Crystal, Symmetry, System, Functional, Vacuum work function [eV]
ZrGaSe, Pnma, (103) face, r2SCAN+rVV10, 4.22
Be2IrBa, R-3m, (0001) face, DFT (r2SCAN), 1.66
full-Heusler Pd2MgSb, -, (110) face, DFT (r2SCAN), 4.29
SrPtCd, Pnma, (001) surface, DFT-PBE, 2.64
OsPrGe, P4/nmm, (001) face, DFT (r2SCAN), 2.23
Pt3Th2Sr, Cmcm, (010) face, DFT-PBE, 2.43
PdYTe, F-43m, (110) face, r2SCAN+rVV10, 3.78
LiCu, Pm-3m, (211) surface, r2SCAN+rVV10, 2.85